Calculated properties

At the r²SCAN level, Ta₃AsTe₃ (space group P6₃/m) shows an elastic shear modulus of 52 GPa and a Young's modulus of 129 GPa.

According to HSE, Zn2GeS4 (space group I-42m) has a V/N of 22 Å^3/atom.

At the r²SCAN level, the (21-31) surface of Eu3H (space group P63/mcm) shows a surface formation energy of 0.6 J/m2.

At the r²SCAN level, the (010) surface of MgTeO4 (space group P2/c) shows a surface formation energy of 0.9 J/m2.

At the r²SCAN level, HfAu9 (space group C2/m) (remark: 41% if the elements aren't told apart) shows a fractional area of the dominant set of symmetry-equivalent faces on the Wulff polyhedron of 25 %.

At the r²SCAN level, Y₁₅CrO₁₆(O₂)₈ (space group Cm) shows an elastic shear modulus of 59 GPa and a Young's modulus of 157 GPa.

According to r²SCAN+rVV10, BiIn₄Te₃ (space group I4/mmm) has a V/N of 30 Å^3/atom.

At the r²SCAN+rVV10 level, Ba₃GeCl₂ (space group Immm) shows an enthalpy of formation of -1.8 eV per atom.